Relaxed structures from a DFT study of N on O's site near the interface of amorphous Al2O3 on amorphous In3GaZn2O8

They can include metastable forms and reference structures, such as a clean host or a free molecule. Learned potentials proposed many of the starting structures, and made any amorphous part.

A periodic cell (Al52Ga10In30NO157Zn20, charge +4, net moment 1 μB), relaxed in r2SCAN:
270
Lattice="11 0 0 0 11 0 0 0 26.1985" pbc="T T T"
O 0.421 10.131 0.246
In 8.357 3.422 0.309
O 7.564 9.393 0.31
In 2.526 3.683 0.471
O 5.617 7.083 0.647
Zn 6.835 0.124 0.735
Zn 3.578 0.338 0.744
O 9.386 5.08 0.928
Ga 5.771 5.177 0.989
In 9.475 9.183 1.048
O 6.014 3.135 1.105
In 3.557 7.41 1.124
O 1.424 7.781 1.249
In 0.185 6.074 1.316
O 3.873 5.146 1.394
Zn 0.067 2.581 1.626
O 9.227 2.219 1.782
O 3.337 9.68 1.761
O 3.331 2.03 1.909
Zn 1.395 9.753 1.973
O 1.097 4.129 2.303
O 9.6 7.446 2.3
O 5.868 0.038 2.484
O 0.879 0.825 2.607
O 6.673 5.495 2.649
Zn 8.577 5.689 2.576
In 5.449 2.078 2.723
O 8.988 10.418 2.721
O 4.155 7.254 3.222
Zn 3.838 4.763 3.268
Ga 2.369 1.626 3.452
In 4.476 9.506 3.493
Ga 10.434 0.122 3.586
Zn 8.931 2.705 3.598
O 0.7 6.681 3.894
O 0.345 9.447 3.855
O 7.229 1.916 3.972
O 9.485 4.515 4.003
Ga 10.248 7.825 3.985
O 4.631 3.271 4.18
In 6.158 6.766 4.24
O 6.302 8.869 4.196
In 7.336 10.696 4.158
O 3.267 0.213 4.367
In 0.628 4.592 4.367
Zn 2.533 7.131 4.39
O 10.1 1.438 4.814
O 1.715 2.694 4.827
O 2.753 5.26 4.809
O 8.777 7.208 4.964
Zn 1.849 9.82 5.097
O 3.319 8.62 5.38
O 6.699 4.924 5.538
In 6.253 2.784 5.644
O 8.677 10.071 5.756
O 6.204 0.494 5.974
In 8.822 5.076 5.95
Zn 4.161 0.61 6.075
Zn 0.989 1.643 6.305
In 3.06 3.905 6.262
O 5.916 7.223 6.362
O 10.942 4.891 6.453
In 9.037 0.977 6.574
O 0.485 7.955 6.586
O 1.333 10.73 6.617
O 4.424 2.434 6.717
O 8.155 2.965 6.708
In 8.016 8.282 6.68
N 1.139 7.032 6.854
Zn 5.83 5.448 7.227
In 4.502 8.482 7.15
O 8.872 6.538 7.587
O 1.937 2.798 7.659
O 4.215 10.493 7.713
O 10.726 1.277 7.864
O 4.084 4.896 8.011
In 6.252 0.038 8.128
Zn 10.672 5.766 8.192
Ga 0.485 10.516 8.194
O 6.746 8.934 8.261
O 8.18 0.764 8.464
In 7.751 2.947 8.841
O 9.935 9.604 8.761
O 5.844 1.967 8.892
In 3.772 2.698 8.85
O 6.681 4.834 8.917
In 0.333 3.006 9.113
O 3.762 8.097 9.058
O 9.556 4.204 9.166
Zn 8.237 5.845 9.302
O 0.325 6.967 9.653
Zn 2.184 7.286 9.683
O 1.495 10.067 9.67
In 3.652 10.142 9.844
In 4.774 5.258 10.044
O 1.894 3.857 10.13
Ga 10.148 8.32 10.089
In 9.239 0.234 10.18
O 3.247 1.198 10.234
O 5.809 10.488 10.347
O 8.534 7.383 10.44
In 6.695 8.551 10.386
O 10.721 1.601 10.607
Zn 1.367 0.647 10.85
O 4.665 3.337 10.776
Zn 5.985 1.669 10.851
O 7.943 1.861 10.86
O 5.91 6.676 11.013
O 3.086 6.28 11.117
O 9.884 9.602 11.475
Ga 3.513 2.287 11.939
In 1.666 4.885 11.916
O 3.619 9.509 11.946
In 9.184 2.806 12.196
Zn 8.091 6.382 12.167
In 4.433 7.496 12.298
O 10.835 3.967 12.44
O 2.158 1.059 12.541
O 7.929 4.561 12.519
O 6.237 8.717 12.561
O 5.117 1.381 12.669
Zn 5.343 10.433 12.733
O 3.013 3.717 12.977
Ga 9.948 9.027 13.264
O 10.052 1.271 13.383
O 8.663 7.681 13.425
O 0.625 8.316 13.583
In 2.41 9.504 13.662
Ga 0.86 1.368 13.775
O 1.064 5.58 13.983
O 3.399 7.568 14.001
Ga 5.913 2.08 14.222
O 5.711 3.915 14.225
Al 10.992 4.221 14.183
Al 7.52 4.275 14.236
O 7.761 2.413 14.259
Zn 3.854 4.431 14.48
In 7.134 8.613 14.553
O 6.262 10.555 14.584
O 1.176 10.833 14.694
O 0.91 2.861 14.801
Al 0.793 7.058 14.846
O 9.38 9.905 14.81
O 9.418 4.538 14.902
In 9.139 1.06 15.286
O 7.279 5.74 15.307
O 10.225 7.227 15.738
O 3.097 9.415 15.701
O 5.239 1.625 15.913
O 4.056 5.798 15.895
Al 8.971 5.968 15.916
Al 3.649 7.662 15.856
O 5.642 7.724 15.895
O 1.913 6.916 16.174
Al 6.08 0.083 16.263
O 3 3.557 16.303
Al 9.796 8.913 16.278
Al 1.827 10.481 16.346
Al 5.783 5.888 16.375
Al 1.222 2.647 16.589
O 8.101 8.46 16.591
O 10.368 2.063 16.737
Al 2.338 5.23 16.692
O 7.764 0.418 16.765
O 2.068 1.132 16.874
Al 4.532 2.905 16.982
O 0.609 4.342 17.031
O 0.275 9.668 16.978
O 5.744 4.205 17.201
O 5.492 9.857 17.373
Al 9.77 3.58 17.464
O 8.878 5.149 17.473
Al 6.562 8.297 17.475
O 8.028 2.876 17.842
O 3.855 7.761 17.842
O 6.631 6.436 17.946
Al 7.268 4.464 18.105
O 2.583 10.235 18.21
Al 7.895 1.216 18.355
O 4.197 2.03 18.448
O 2.523 5.329 18.439
Al 4.1 9.407 18.357
Al 2.529 1.122 18.712
Al 0.817 9.598 18.714
O 1.405 2.587 18.751
Al 2.723 6.978 18.954
Al 1.111 4.393 19.114
O 6.46 0.592 19.19
O 10.177 3.503 19.243
O 1.331 7.991 19.208
O 6.839 8.578 19.233
O 10.157 9.092 19.342
O 9.316 0.875 19.367
Al 10.872 1.852 19.539
O 0.028 5.748 19.529
O 0.798 0.219 19.556
Al 7.219 6.846 19.681
Al 5.056 1.542 19.949
O 7.507 4.75 19.862
Al 9.421 5.052 20.048
Al 10.662 7.444 19.971
O 8.916 6.823 20.081
O 4.537 9.37 20.148
Al 6.386 9.999 20.315
Al 9.47 10.363 20.3
O 3.351 0.875 20.392
O 3.465 6.788 20.533
O 5.907 2.847 20.923
O 1.881 4.297 20.873
O 5.95 6.412 20.863
O 7.969 10.217 21.114
O 0.448 1.917 21.269
Al 6.134 4.659 21.28
Al 4.836 7.774 21.294
O 5.555 0.367 21.419
Al 0.952 0.203 21.459
Al 3.786 10.48 21.494
Al 2.977 5.494 21.612
O 2.073 9.834 21.569
O 0.147 7.431 21.688
O 9.783 4.672 21.751
O 10.411 10.431 21.773
O 6.18 8.773 21.979
Al 1.417 3.087 22.075
Al 6.458 1.706 22.227
O 4.394 4.578 22.186
Al 1.727 8.152 22.407
Al 0.187 5.75 22.557
O 3.65 8.27 22.598
O 8.151 2.109 22.677
Al 7.604 9.473 22.668
O 7.185 4.756 22.798
O 1.956 6.314 22.783
Al 8.735 3.833 22.898
O 2.813 2.376 22.955
O 0.733 4.057 23.308
O 3.962 10.872 23.33
O 0.996 0.444 23.473
Al 4.17 3.383 23.471
O 9.047 8.845 23.5
Al 10.511 9.993 23.462
O 5.608 2.34 23.665
O 7.07 10.93 23.666
Al 2.648 0.863 23.879
O 0.814 8.821 23.899
O 10.202 5.909 24.041
O 5.069 6.395 24.116
Al 8.375 1.178 24.22
Al 6.61 5.689 24.212
Al 4.156 7.836 24.214
Al 5.398 10.703 24.345
O 9.315 3.456 24.548
Al 9.36 7.352 24.479
O 9.827 0.267 24.631
O 7.643 7.027 24.848
Al 10.962 4.191 24.871
O 5.399 9.017 24.851
O 4.048 3.369 25.256
Al 0.504 0.743 25.371
O 2.857 8.007 25.392
O 6.627 4.52 25.548
O 2.332 0.775 25.577
Al 5.71 2.552 25.55
O 7.465 1.698 25.655
Al 1.09 8.448 25.65
O 5.185 0.7 25.827
Al 6.585 8.109 25.814
O 0.431 2.505 25.874
O 1.13 5.067 25.918
O 10.338 7.819 25.872

A periodic cell (Al52Ga10In30NO157Zn20, charge +2, net moment 1 μB), relaxed in r2SCAN:
270
Lattice="11 0 0 0 11 0 0 0 26.1985" pbc="T T T"
O 0.423 10.139 0.218
In 8.342 3.472 0.328
O 7.557 9.426 0.299
In 2.554 3.737 0.535
O 5.619 7.1 0.631
Zn 6.864 0.16 0.825
Zn 3.588 0.38 0.776
O 9.387 5.133 0.945
Ga 5.776 5.201 1.017
O 6.01 3.161 1.133
In 3.559 7.428 1.118
In 9.443 9.161 1.114
O 1.426 7.77 1.206
O 3.892 5.176 1.411
In 0.204 6.079 1.423
Zn 0.042 2.673 1.607
O 3.347 9.675 1.719
O 9.203 2.287 1.802
O 3.327 2.087 1.908
Zn 1.407 9.742 1.92
O 1.088 4.171 2.329
O 9.562 7.498 2.412
O 5.806 0.125 2.495
O 0.833 0.983 2.505
Zn 8.598 5.717 2.619
O 8.864 10.535 2.635
O 6.679 5.533 2.673
In 5.384 2.17 2.79
O 4.092 7.205 3.22
Ga 10.375 0.228 3.406
Ga 2.315 1.668 3.429
Zn 3.953 5.044 3.371
In 4.411 9.536 3.51
Zn 8.874 2.739 3.627
O 0.314 9.566 3.577
O 0.657 6.667 3.784
O 7.17 1.967 4.004
O 9.475 4.527 4.029
Ga 10.253 7.858 4.135
O 6.257 8.889 4.103
O 4.611 3.432 4.243
In 7.26 10.736 4.188
O 3.234 0.254 4.273
In 6.363 6.816 4.321
In 0.625 4.607 4.418
Zn 2.433 7.2 4.368
O 10.046 1.427 4.75
O 1.703 2.718 4.835
O 2.695 5.36 4.902
O 8.63 7.176 4.971
Zn 1.66 9.886 5.058
O 3.241 8.689 5.311
O 6.71 4.898 5.602
In 6.205 2.732 5.725
O 0.18 8.631 5.817
O 8.575 10.067 5.764
O 6.07 0.472 5.935
In 8.824 4.992 6.017
Zn 3.899 0.512 6.174
In 3.124 3.913 6.217
Zn 1.066 1.667 6.364
O 5.918 7.263 6.407
O 10.932 4.919 6.464
In 9.125 0.933 6.573
O 4.336 2.351 6.739
O 8.17 2.923 6.734
O 1.824 10.901 6.652
In 8.068 8.271 6.768
N 0.509 8.326 7.093
In 4.35 8.399 7.087
Zn 5.898 5.48 7.285
O 8.936 6.505 7.604
Zn 10.968 6.5 7.598
O 1.893 2.939 7.654
O 10.831 1.056 7.797
O 4.291 10.367 7.763
O 4.155 4.852 8.034
Ga 0.672 10.157 8.015
In 6.283 10.973 8.059
O 8.186 0.744 8.418
O 6.891 8.934 8.356
O 9.938 9.565 8.834
O 5.813 1.886 8.871
In 3.734 2.699 8.866
In 7.687 2.857 8.866
O 6.791 4.848 8.94
In 0.326 3.039 9.071
O 3.83 7.983 9.057
Zn 8.546 5.671 9.322
O 9.442 3.9 9.546
O 1.576 9.951 9.641
O 0.378 6.93 9.652
Zn 2.209 7.297 9.708
In 3.718 10.062 9.851
In 9.3 0.169 10.105
In 4.893 5.212 10.057
Ga 10.19 8.26 10.126
O 3.297 1.125 10.204
O 1.955 3.627 10.223
In 6.78 8.49 10.412
O 5.825 10.418 10.412
O 10.753 1.572 10.549
O 8.598 7.276 10.468
Zn 1.393 0.585 10.724
Zn 5.978 1.549 10.843
O 4.71 3.289 10.777
O 7.933 1.677 10.899
O 3.139 6.227 11.118
O 5.976 6.618 11.101
O 9.929 9.543 11.511
Ga 3.484 2.246 11.888
In 9.306 2.874 11.875
In 1.73 4.853 11.894
O 3.631 9.444 11.959
Zn 8.052 6.314 12.16
In 4.459 7.452 12.321
O 10.869 4.068 12.399
O 2.119 1.007 12.469
O 7.965 4.475 12.512
O 6.263 8.676 12.582
O 5.078 1.338 12.683
Zn 5.375 10.4 12.696
O 3.017 3.652 12.983
O 10.023 1.394 13.336
Ga 9.95 8.944 13.266
O 8.667 7.596 13.459
O 0.637 8.265 13.625
Ga 0.829 1.341 13.702
In 2.406 9.479 13.652
O 3.408 7.542 14.018
O 1.126 5.519 14.08
Ga 5.866 2.071 14.216
O 5.699 3.912 14.196
Al 0 4.189 14.152
Al 7.543 4.199 14.224
O 7.686 2.38 14.399
Zn 3.845 4.41 14.466
In 7.145 8.587 14.55
O 6.266 10.513 14.587
O 1.174 10.831 14.672
O 0.918 2.823 14.765
O 9.392 9.885 14.79
O 9.441 4.506 14.898
Al 0.806 7.016 14.887
In 9.123 1.062 15.231
O 7.286 5.683 15.304
O 3.082 9.398 15.706
O 10.229 7.203 15.765
O 5.208 1.588 15.919
O 4.054 5.77 15.901
Al 8.979 5.93 15.896
Al 3.652 7.644 15.862
O 5.646 7.691 15.897
O 1.922 6.91 16.224
Al 6.092 0.065 16.251
O 2.997 3.527 16.303
Al 9.794 8.903 16.267
Al 1.812 10.474 16.328
Al 5.789 5.85 16.358
Al 1.212 2.621 16.541
O 8.1 8.454 16.593
O 10.366 2.044 16.716
Al 2.345 5.203 16.687
O 7.775 0.391 16.763
O 2.051 1.115 16.889
Al 4.526 2.873 16.984
O 0.271 9.66 16.979
O 0.621 4.304 17.051
O 5.74 4.174 17.204
O 5.495 9.841 17.369
Al 9.77 3.549 17.46
O 8.882 5.12 17.466
Al 6.559 8.275 17.467
O 8.029 2.852 17.857
O 6.635 6.409 17.939
O 3.87 7.75 17.851
Al 7.27 4.441 18.1
O 2.584 10.225 18.223
Al 7.9 1.188 18.347
O 2.534 5.306 18.44
Al 4.104 9.4 18.355
O 4.195 2.012 18.462
Al 2.526 1.108 18.726
Al 0.821 9.589 18.714
O 1.41 2.565 18.797
Al 2.725 6.961 18.944
Al 1.114 4.371 19.103
O 6.463 0.574 19.195
O 10.173 3.483 19.246
O 1.332 7.975 19.197
O 6.837 8.556 19.229
O 10.162 9.079 19.349
O 9.321 0.86 19.372
O 0.03 5.729 19.515
O 0.795 0.202 19.576
Al 10.876 1.839 19.558
Al 7.219 6.822 19.671
O 7.506 4.736 19.86
Al 5.059 1.522 19.962
Al 9.424 5.035 20.042
Al 10.667 7.426 19.959
O 8.919 6.806 20.066
O 4.541 9.36 20.148
Al 6.389 9.982 20.313
Al 9.479 10.352 20.308
O 3.352 0.857 20.41
O 3.461 6.78 20.532
O 5.908 2.831 20.936
O 1.87 4.297 20.885
O 5.946 6.397 20.854
O 7.972 10.207 21.113
O 0.442 1.909 21.292
Al 6.129 4.646 21.286
Al 4.839 7.764 21.288
O 5.558 0.352 21.427
Al 0.954 0.196 21.481
Al 3.786 10.458 21.514
Al 2.972 5.49 21.616
O 2.067 9.822 21.574
O 0.152 7.417 21.674
O 9.778 4.673 21.753
O 10.41 10.425 21.786
O 6.189 8.76 21.971
Al 1.407 3.091 22.091
O 4.388 4.569 22.187
Al 6.457 1.691 22.25
Al 1.719 8.15 22.41
Al 0.182 5.755 22.57
O 3.656 8.288 22.584
O 8.148 2.125 22.693
Al 7.595 9.486 22.675
O 7.176 4.767 22.803
O 1.961 6.318 22.789
Al 8.728 3.851 22.911
O 2.804 2.386 22.973
O 0.721 4.068 23.32
O 3.962 10.883 23.346
O 1.007 0.428 23.481
Al 4.166 3.389 23.491
O 9.034 8.86 23.509
Al 10.504 10.002 23.482
O 5.602 2.344 23.679
O 7.059 10.958 23.658
Al 2.647 0.874 23.902
O 0.789 8.802 23.893
O 10.2 5.941 24.041
O 5.061 6.407 24.082
Al 8.371 1.202 24.243
Al 6.601 5.704 24.218
Al 4.158 7.854 24.206
Al 5.397 10.727 24.374
Al 9.351 7.371 24.499
O 9.824 0.291 24.624
O 9.299 3.499 24.561
O 7.63 7.044 24.845
O 5.405 9.029 24.834
Al 10.969 4.184 24.902
O 4.048 3.388 25.272
Al 0.5 0.752 25.398
O 2.855 8.024 25.369
O 2.331 0.808 25.596
Al 5.706 2.563 25.581
O 6.619 4.544 25.559
O 7.465 1.727 25.673
Al 1.071 8.439 25.65
O 5.19 0.721 25.846
Al 6.586 8.138 25.819
O 0.386 2.515 25.855
O 10.304 7.849 25.897
O 1.119 5.07 25.956

A periodic cell (Al52Ga10In30NO157Zn20, charge +3, net moment 2 μB), relaxed in r2SCAN:
270
Lattice="11 0 0 0 11 0 0 0 26.1985" pbc="T T T"
O 0.399 10.15 0.245
In 8.337 3.466 0.323
O 7.541 9.425 0.314
In 2.519 3.716 0.492
O 5.598 7.1 0.634
Zn 6.831 0.162 0.785
Zn 3.57 0.378 0.762
O 9.341 5.143 0.953
Ga 5.755 5.202 1.018
O 6.009 3.155 1.128
In 3.535 7.425 1.118
In 9.441 9.198 1.086
O 1.395 7.8 1.241
O 3.856 5.165 1.374
In 0.167 6.082 1.379
Zn 0.048 2.602 1.619
O 3.329 9.694 1.748
O 9.202 2.281 1.805
O 3.336 2.081 1.906
Zn 1.383 9.785 1.963
O 1.068 4.142 2.306
O 9.541 7.497 2.373
O 5.861 0.097 2.521
O 0.86 0.869 2.588
Zn 8.522 5.749 2.602
O 6.627 5.544 2.693
O 8.937 10.496 2.707
In 5.436 2.142 2.784
O 4.113 7.178 3.196
Zn 3.862 4.937 3.299
Ga 2.349 1.678 3.433
In 4.473 9.549 3.482
Ga 10.384 0.203 3.567
Zn 8.901 2.802 3.614
O 0.691 6.684 3.818
O 0.312 9.517 3.81
O 7.229 1.966 4.022
O 9.473 4.606 4.028
Ga 10.288 7.87 4.024
O 4.705 3.453 4.198
O 6.291 8.843 4.158
In 7.318 10.681 4.217
O 3.303 0.315 4.318
In 6.052 6.768 4.349
In 0.63 4.601 4.385
Zn 2.487 7.174 4.376
O 10.131 1.551 4.787
O 1.751 2.747 4.813
O 2.693 5.31 4.848
Zn 1.776 9.96 5.032
O 8.993 7.342 5.211
O 3.247 8.764 5.157
O 6.818 5.034 5.628
In 6.269 2.865 5.677
O 8.813 10.19 5.731
O 6.204 0.477 5.958
In 8.898 5.163 6.017
Zn 4.146 0.6 6.088
Zn 1.007 1.734 6.297
In 3.103 3.965 6.281
O 5.246 6.978 6.287
O 10.974 4.76 6.484
In 9.061 1.09 6.56
O 1.534 10.877 6.618
O 4.428 2.441 6.687
O 0.823 8.216 6.704
O 8.14 2.997 6.782
In 8.649 8.484 6.986
N 1.696 7.421 7.128
In 4.048 8.365 7.093
Zn 5.836 5.492 7.317
O 1.934 2.86 7.658
O 9.173 6.507 7.726
O 4.216 10.383 7.664
O 10.752 1.24 7.842
Zn 0.126 6.1 7.848
In 6.279 10.862 8.043
O 4.108 4.793 8.135
Ga 0.557 10.476 8.098
O 6.984 8.82 8.217
O 8.19 0.666 8.433
O 9.998 9.442 8.601
O 5.801 1.812 8.858
In 3.764 2.673 8.854
In 7.64 2.836 8.889
O 6.768 4.851 8.932
In 0.311 3.011 9.093
O 3.92 8.067 9.183
Zn 8.519 5.637 9.341
O 9.408 3.868 9.579
O 1.512 10.024 9.604
O 0.438 6.908 9.665
Zn 2.293 7.265 9.708
In 3.692 10.109 9.833
Ga 10.192 8.216 10.047
In 4.898 5.166 10.122
In 9.222 0.163 10.161
O 3.271 1.138 10.223
O 1.913 3.687 10.196
In 6.708 8.431 10.3
O 5.838 10.374 10.253
O 8.587 7.292 10.42
O 10.722 1.52 10.562
Zn 1.382 0.602 10.795
Zn 5.948 1.471 10.829
O 4.724 3.238 10.788
O 7.89 1.673 10.915
O 3.165 6.205 11.134
O 6 6.589 11.131
O 9.926 9.534 11.394
Ga 3.502 2.242 11.924
In 9.266 2.875 11.894
In 1.71 4.856 11.903
O 3.613 9.49 11.951
Zn 7.985 6.333 12.128
In 4.45 7.488 12.303
O 10.864 4.016 12.395
O 2.127 1.019 12.511
O 7.946 4.491 12.494
O 6.242 8.71 12.531
O 5.082 1.316 12.688
Zn 5.325 10.387 12.793
O 3.02 3.666 12.976
Ga 9.927 8.96 13.208
O 10.008 1.371 13.324
O 8.64 7.628 13.388
O 0.613 8.283 13.56
In 2.383 9.5 13.647
Ga 0.81 1.355 13.722
O 1.089 5.54 14.014
O 3.388 7.564 13.996
Al 10.98 4.196 14.143
Ga 5.87 2.084 14.214
O 5.692 3.921 14.18
Al 7.535 4.219 14.211
O 7.689 2.393 14.373
Zn 3.84 4.42 14.468
In 7.133 8.578 14.529
O 6.248 10.5 14.6
O 9.371 9.885 14.744
O 1.139 10.832 14.675
O 0.903 2.842 14.769
Al 0.788 7.033 14.836
O 9.42 4.52 14.879
In 9.112 1.066 15.228
O 7.273 5.71 15.281
O 10.21 7.216 15.712
O 3.066 9.411 15.69
Al 3.632 7.656 15.847
O 5.203 1.599 15.908
O 4.04 5.787 15.888
Al 8.966 5.941 15.885
O 5.631 7.706 15.883
O 1.898 6.913 16.178
Al 9.781 8.912 16.232
Al 6.077 0.072 16.258
O 2.985 3.544 16.296
Al 5.777 5.869 16.348
Al 1.797 10.482 16.327
Al 1.2 2.635 16.549
O 8.09 8.462 16.57
O 10.35 2.054 16.711
Al 2.326 5.219 16.68
O 7.764 0.399 16.755
O 2.041 1.126 16.874
Al 4.514 2.887 16.974
O 0.602 4.322 17.038
O 0.249 9.664 16.965
O 5.731 4.189 17.185
O 5.478 9.847 17.368
Al 9.754 3.561 17.455
O 8.867 5.131 17.451
Al 6.551 8.288 17.457
O 8.014 2.864 17.848
O 3.841 7.758 17.835
O 6.622 6.423 17.928
Al 7.256 4.453 18.091
O 2.565 10.231 18.207
Al 7.888 1.2 18.341
Al 4.084 9.404 18.349
O 4.183 2.024 18.449
O 2.513 5.322 18.43
Al 2.513 1.117 18.711
Al 0.797 9.595 18.703
O 1.393 2.577 18.773
Al 2.708 6.973 18.944
Al 1.098 4.383 19.1
O 6.45 0.584 19.184
O 10.16 3.495 19.239
O 1.314 7.985 19.193
O 6.827 8.568 19.22
O 10.145 9.089 19.345
O 9.306 0.87 19.367
Al 10.861 1.848 19.545
O 0.015 5.74 19.522
O 0.781 0.211 19.562
Al 7.205 6.834 19.665
Al 5.046 1.534 19.949
O 7.491 4.747 19.851
Al 9.408 5.045 20.043
Al 10.649 7.438 19.96
O 8.903 6.815 20.067
O 4.525 9.367 20.143
Al 6.374 9.991 20.304
Al 9.46 10.361 20.302
O 3.34 0.867 20.394
O 3.446 6.789 20.529
O 5.895 2.842 20.927
O 1.861 4.301 20.875
O 5.932 6.408 20.85
O 7.955 10.214 21.11
O 0.431 1.916 21.278
Al 6.116 4.657 21.279
Al 4.821 7.772 21.289
O 5.544 0.362 21.419
Al 0.938 0.202 21.463
Al 3.774 10.474 21.5
Al 2.959 5.496 21.611
O 2.057 9.835 21.576
O 0.135 7.433 21.678
O 9.762 4.678 21.753
O 10.395 10.434 21.779
O 6.169 8.768 21.971
Al 1.396 3.094 22.079
Al 6.443 1.703 22.236
O 4.376 4.576 22.183
Al 1.707 8.158 22.41
Al 0.168 5.762 22.558
O 3.637 8.284 22.591
O 8.135 2.123 22.692
Al 7.582 9.482 22.668
O 7.162 4.769 22.801
O 1.943 6.322 22.782
Al 8.713 3.849 22.907
O 2.792 2.384 22.961
O 0.712 4.07 23.311
O 3.949 10.884 23.338
O 0.983 0.442 23.481
Al 4.154 3.386 23.477
O 9.023 8.859 23.505
Al 10.491 10.004 23.471
O 5.592 2.344 23.672
O 7.048 10.946 23.663
Al 2.631 0.872 23.889
O 0.783 8.818 23.902
O 10.193 5.94 24.041
O 5.045 6.408 24.093
Al 8.351 1.188 24.234
Al 6.585 5.704 24.217
Al 4.138 7.852 24.212
Al 5.381 10.724 24.363
Al 9.338 7.371 24.493
O 9.807 0.284 24.63
O 9.292 3.502 24.56
O 7.618 7.044 24.848
O 5.383 9.031 24.847
Al 10.95 4.208 24.88
O 4.03 3.378 25.259
Al 0.486 0.755 25.379
O 2.834 8.021 25.384
O 2.316 0.792 25.587
Al 5.697 2.574 25.57
O 6.599 4.539 25.557
O 7.456 1.724 25.669
Al 1.057 8.454 25.66
O 5.178 0.72 25.843
Al 6.57 8.135 25.821
O 0.399 2.516 25.867
O 1.097 5.085 25.942
O 10.296 7.849 25.894
